DFT results

orthorhombic K2Li2STe in Imma was studied in HSEsol (remark: doubtful: it includes the strain energy of another functional's geometry), where its ΔE_mix vs. P4/nmm KLiTe and P4/nmm KLiS equals 30.02 meV per atom.